Simulation summary

We ran PBEsol on MgRu2CoC [P4/mmm] and found that its unit cell dimension a is 4.013 Å, its c lattice constant is 3.739 Å, its volumetric mass density is 8.202 g/cm^3, its average nearest-neighbor distance is 2.099 Å and its average distance between Ru and its 2 nearest neighbours is 2.006 Å.